Holes in ScGaS3 (Pnma) was studied in r2SCAN+SOC, where its peak τ-scaled power factor σS²/τ at 300 K equals 12 ×10¹⁰ W/(m K² s).

Within r2SCAN+SOC, CrGaNi6 (P4/mmm, tetragonal) is found to have an orbital contribution to the Cr magnetic moment with spins oriented along the c axis of -0.002 Bohr magnetons and a mL(Cr) with spins along the a direction of 0.002 Bohr magnetons.